At the PBEsol on r²SCAN geometries level, the model's only Ti atom bonded to four N and three O in the electrode in a stack of O-enriched TiN(001)/monoclinic ZrO2(010)/TiN(001) heterostructure (O excess of 5.5 nm⁻²) (remark: atoms' shifts narrowly missed their lab check; one small model of the interface) shows a Ti 2p binding-energy shift in the initial-state approximation with respect to the mean peak position in the electrode interior of 1.30 eV.